Computed values

La6Bi3PSe2 (C2/m, #12) by MACE-MPA-0 (machine-learned potential) => compression modulus 53 GPa
HfZr2Pt4Bi4 (Ama2, #40) by r2SCAN => cell volume per atom 24.6 Å³ per atom
ordered Na2Al0.5Ga0.5F5 (C2/m, #12), +3.6% shear strain between [100] and [010] by PBEsol => calculated minimum direct band gap 5.662 eV
Pb2SnNbO6 (P4/mmm) by rSCAN => N(E) within ~0.2 eV of EF 0.429 states/eV per atom